Computed values

We ran GGA-PBE on the indium scandium aluminum nitride InSc₂AlN₄ in P4̄m2 (uniaxial strain ∥ [100]: -1.5%) and found that its harmonic mean of the directional hole effective masses is 1.084 m₀, its strain energy E_s is 1.518 meV per atom and its stress along the uniaxial loading direction (positive for tension) is -2.302 GPa.
When monoclinic Cr₃Se₄ is calculated with GGA-PBE, the formation energy is -0.49 eV per atom.
When SnSiC2 in P3m1 is calculated with PET-OMat-S (machine-learned potential) (remark: without LO-TO splitting), the highest Γ-point phonon frequency is 864 cm⁻¹.
When Ni2In-type CaH₂ is calculated with rSCAN (remark: doubtful: it includes the strain energy of another functional's geometry), the relative total energy (Pnma phase taken as zero) is 60.53 meV per atom.
We ran GFN1-xTB (tight binding) on the aluminum gallium nitride AlGa₃N₄ in P3m1 (uniaxial strain ∥ [112̄0]: -0.75%) and found that its volume per atom is 12.8 Å3/atom.
When Mg₂Cd₂Te₃Se in C2 (-0.5% biaxial strain parallel to (001)) is calculated with GGA-PBEsol, the electron effective mass m* is 0.13 m₀.
When HfSn₂SiO₈ in Cmmm (-1.5% biaxial strain parallel to (001)) is calculated with GGA-PBEsol, the unit-cell parameter a is 6.432 Å, the lattice parameter b is 6.488 Å, the c-axis length is 6.240 Å, the calculated density is 7.296 g/cc, the average nearest-neighbour interatomic distance is 1.902 Å and the shortest Sn nearest-neighbour distance is 2.043 Å.
When intermetallic FePtNi₆ in Pmm2 (biaxially strained by -1.5% in the (001) plane, cell otherwise fixed) is calculated with MACE-MPA-0 (machine-learned potential), the strain energy E_s is 8.141 meV per atom and the average in-plane stress (tensile positive) is -7.755 GPa.